## 4H-SiC with a Si₀.₆Nb₀.₄O₂.₂ overlayer
r2SCAN with hybrid band edges results
remark: a learned potential made the glass
hole barrier: 2.936 eV

## Ca₃Mn/SiO₂ interface
r2SCAN with HSE06 band edges results
remark: a learned potential made the glass; doubtful
hole barrier: 6.233 eV

## film of P6₃/mcm Hf₅Ge₃(10-10) on I4mm Pb₂ZrTiO₆(100) [perovskite (110)]
r2SCAN+rVV10 with HSE06 band edges results
remark: this method failed a lab check: a barrier's change between two metals on one substrate
hole barrier: 2.84 eV

## largely disordered Tl₃Mo/HfO₂ interface, with 2 O/nm² at the interface
r2SCAN with HSE06 band edges results
remark: a learned potential made the glass; doubtful
hole barrier: 3.751 eV

## film of R-3m Sb(0001) on I4/mcm TlInSe₂(110)
r2SCAN+rVV10 with HSE06 band edges results
remark: this method failed a lab check: a barrier's change between two metals on one substrate
hole barrier: 0.46 eV

## GaN with an Y₀.₈Mg₀.₂O₁.₄ overlayer
r2SCAN with hybrid band edges results
remark: a learned potential made the glass
hole barrier: 1.029 eV

## crystalline Nb₃Zn/ZrO₂ interface, with 4.5 O/nm² at the interface
r2SCAN with HSE06 band edges results
remark: a learned potential made the glass; doubtful
hole barrier: 3.979 eV

## film of Fm-3m ThP(100) on Pnma PbCl₂(100)
r2SCAN+rVV10 with HSE06 band edges results
remark: this method failed a lab check: a barrier's change between two metals on one substrate
hole barrier: 3.65 eV

## Co3Nb on amorphous SiO2
r2SCAN with HSE06 band edges results
remark: a learned potential made the glass; doubtful
hole barrier: 5.11 eV

## PdSi/HfO₂ interface
r2SCAN with HSE06 band edges results
remark: a learned potential made the glass; doubtful
hole barrier: 3.764 eV

## BeSr/Al₂O₃ interface
r2SCAN with HSE06 band edges results
remark: a learned potential made the glass; doubtful
hole barrier: 5.151 eV

## W3Ag on amorphous SiO2
r2SCAN with HSE06 band edges results
remark: a learned potential made the glass; doubtful
hole barrier: 5.307 eV